Calculated properties

3R-tungsten disulphide, sheet, layer number N = 1 / PBE+rVV10L / conduction-band effective mass: 0.30 m_0
RuCo6 in C2/m / DFT (PBEsol) / magnetic moment: 1.1 μB per atom